Computed values

Q: What does r²SCAN+rVV10 give for the band of the O-H stretch of weakly hydrogen-bonded OH bonded to Si (the lower in wavenumber of 2 such; 2 modes per cell) at the reacting site before the step O-SiMe3* + Si2Cl6 → O-Si(SiCl3)Cl2* + SiMe3Cl (earlier: SiMe3(NMe2) binds at O-H and loses NMe2 as HNMe2; SiCl3 = trichlorosilyl) on α-cristobalite SiO2(101) with 4.9 single silanols per nm² (1.6 nm² cell) (remark: such values missed their lab check in r2SCAN+rVV10; rough for a hydrogen-bonded group)?
A: The anharmonic wavenumber (Morse estimate) is 3494 cm-1.

Q: What does r²SCAN+rVV10 give for the band of the O-H stretch of hydrogen-bonded OH bonded to two Hf (the higher in wavenumber of 2 such; one mode per cell) at the reacting site after the step O-H* + O-Hf(OH)3* → (O)2Hf(OH)2* + H2O (earlier: HfCl4 binds at O-H and loses Cl as HCl, then H2O replaces the grafted group's Cl with OH, releasing HCl (three times)) on hydroxylated monoclinic HfO2(-111), with 2.3 terminal OH and 2.3 bridging OH per nm² (1.3 nm² cell) (remark: such values missed their lab check in r2SCAN+rVV10; the product may have lower forms; rough for a hydrogen-bonded group)?
A: The anharmonic wavenumber (Morse estimate) is 3442 cm-1.

Q: What does r²SCAN+rVV10 give for the band of the antisymmetric N-H stretch of hydrogen-bonded NH2 bonded to Hf and Si (one mode per cell) at the reacting site before the step N-H* + N-HfCl3* → (N)2HfCl2* + HCl (earlier: HfCl4 binds at N-H and loses Cl as HCl) on (0001) face of beta-Si3N4 carrying 6.0 NH2 sites and 6.0 NH sites per nm² (cell area 1.5 nm²) (remark: such values missed their lab check in r2SCAN+rVV10; rough for a hydrogen-bonded group)?
A: The anharmonic wavenumber (Morse estimate) is 3301 cm-1.